First-principles data

* BaAuSb2 in #63: r2SCAN+rVV10 Ba 5d contribution to N(EF) in states per eV per Ba atom 0.19, Au 5d contribution to N(EF) in states per eV per Au atom 0.12, Sb 5s contribution to N(EF) in states per eV per Sb atom 0.042, Sb 5p contribution to N(EF) in states per eV per Sb atom 0.43